Task: estimate the ωB97M-V/SMD//B3LYP-D4 result for the first transition state in the aqueous oxidation of the Si-H bond of SiH(SiH3)F-H (a cluster model of silicon) by H2O2 (3 further explicit waters, etchant at 1 mol/L, multistep oxidation; at this point: Si-O forms and H transfer).
Answer: Wiberg bond index of the Si–H bond to the leaving group 0.89, q_IAO(central Si) 0.92 e, IAO charge on the leaving H -0.19 e and bond order (Wiberg) of the nascent Si–O bond 0.36